Computed values

compound; method; remark; scatter (one standard deviation) among sites beside voids of the barrier for the easiest single jump of N2 to another position in charge state 0 [eV]
N2 interstitial in amorphous Ga-Zn oxide with a cation ratio of Ga:Zn = 5:1; r2SCAN; "a learned potential made the glass; not checked against measurements; a lower hop is often missed; one hop doesn't show how mobile it is"; 0.89